First-principles data

cadmium mercury zinc selenide (Cd$_{4}$HgZn$_{3}$Se$_{8}$) (Cm, #8) was studied in HSE06, where its theoretical largest energy gap near the Fermi level equals 1.336 eV and its theoretical energy gap between occupied and unoccupied states equals 1.336 eV.

Within PET-MAD-S 1.6 (machine-learned potential), silver gold tin antimonide (AgAu$_{7}$Sn$_{8}$Sb$_{8}$) (P1, #1) is found to have a Θ$_{D}$ (elastic) of 173.6 K.

Within TM, a neutral Ti-on-Ta antisite (site 1 of 2) in Ta2TiC3 (P-3m1) (48-atom cell) is found to have a N(E) within ~0.4 eV of E$_{F}$ of 0.305 states/eV per atom.

A film with its surfaces parallel to the (010) planes of Ca-Pd-Au compound Ca$_{2}$PdAu (about 9 Å thick (on the ordered crystal's own axes)) was studied in HSE06, where its workfunction equals 2.96 eV.